compound  space group  method  ΔHf [eV/atom]
Y4O5  C2/m  r2SCAN meta-GGA  -3.5
ScFe2CaN3  Cm  r2SCAN meta-GGA  -0.8
Zn2Ca3O5  Pmn2_1  r2SCAN meta-GGA  -2.6
RhPt3O5  P1  r2SCAN meta-GGA  -0.6